DFT results

RbLaSiTe4 (P21/m) by r2SCAN+rVV10 shifted to the HSE06 gap => long-wavelength refractive index 2.60, ion-clamped dielectric constant 6.76, real refractive index (589 nm) 2.95, optical anisotropy Δn in the long-wavelength limit 0.152, birefringence at 589 nm 0.375, photon energy at which the direct absorption coefficient reaches 1 μm⁻¹ 2.08 eV
KAcSnS4 (P21/m, No. 11) by r2SCAN+rVV10 => average K Bader charge 0.85 e, average Ac Bader charge 2.10 e, average Sn Bader charge 1.52 e, average S Bader charge -1.12 e
K7Au3O2 (I4/mmm) by r2SCAN => average K Bader charge 0.78 e, average Au Bader charge -0.84 e, average O Bader charge -1.48 e
Mg4Pd3Pt (R-3m, No. 166) by r2SCAN => Drude plasma energy ħΩ_p 6.46 eV, vF,rms 8.31 ×10⁵ m/s, interconnect figure of merit ρλ 10.4 ×10⁻¹⁶ Ω m², minimum plasma energy ħω_p 6.37 eV, Drude plasma energy (maximum over directions) 6.50 eV, ρλ along the most favorable axis 10.3 ×10⁻¹⁶ Ω m²